DFT results

Task: estimate the DFT (r2SCAN) result for Pd substituting for Zn in ZnTe [F-43m] (1 in 16).
Answer: ΔE_sub 1.83 eV

Q: What does HISS+SOC give for the (010) surface of MgCdSe2 [Cm] (6.4 Å film)?
A: The calculated E_gap is 3.27 eV.

Task: estimate the DFT (r2SCAN) result for the (110) surface of VIr2Zn [P4/mmm] (5.9 Å film).
Answer: γ_surf 2.68 J m-2

Task: estimate the DFT-LDA result for Mg3Y3AgZn2(10-10) surface [P-62m, #189] (6.5-Å-thick slab).
Answer: near-Fermi-level density of states (DOS, window half-width ≈ 0.2 eV) 1.182 states/eV per atom

Q: What does hybrid DFT (HSE06) give for neutral Hg_Zn (next to 3 S and 1 Se) in HgZn2SSe2 [P3m1, #156] (24-atom simulation cell)?
A: The average outward displacement of the defect's nearest neighbors is 0.145 Å and the largest host-atom relaxation distance is 0.192 Å.

Q: What does GAM give for Ag substituting for Ni in Ni3In [P63/mmc] (16.7% Ag) (remark: doubtful)?
A: The near-Fermi-level density of states (DOS, window half-width ≈ 0.4 eV) is 1.008 states/eV per atom and the M_tot per cell is 0.000 μB.

Task: estimate the PET-MAD-S 1.6 (machine-learned potential) result for the (010) surface of CuTiGe [Pnma] (7.6 Å film).
Answer: γ_surf 1.99 J m-2

Q: What does DFT (PBEsol) give for neutral V_Cu (12-fold site) in Cu7Zn2 [P-62m, #189] (27-atom supercell, Zn-rich conditions) (remark: doubtful)?
A: The formation enthalpy is 0.87 eV.

Q: What does DFT (PBEsol) give for Ag4Zn3(100) surface [I4/mmm, #139] (7.6-Å-thick slab)?
A: The γ_surf is 1.22 J m-2.

Q: What does DFT-LDA give for Te_Se (site 7 of 7) in ordered Sn0.75Ge0.25S0.25Se1.75 [P3m1, #156] (substitution level 1/28) (remark: doubtful: it includes the strain energy of another functional's geometry)?
A: The ΔE_sub is 0.59 eV.

Task: estimate the DFT (PBEsol) result for Ti2Co3IrPt2 [C2/m, #12].
Answer: ΔHf -0.55 eV per atom

Q: What does HSE06+D3(BJ) give for TaWS4 [R3m, #160]?
A: The near-Fermi-level density of states (DOS, window half-width ≈ 0.4 eV) is 0.288 states/eV per atom.